Calculated properties

We ran MACE-MPA-0 (machine-learned potential) on tetragonal Co5Ir in #123 (biaxial ε_∥ = -0.5%, (001) plane) and found that its volume is 11.6 Å³/atom.
When Ge3Si2C3 in P-6m2 is calculated with rev-vdW-DF2, the volume is 18.0 Å³/atom.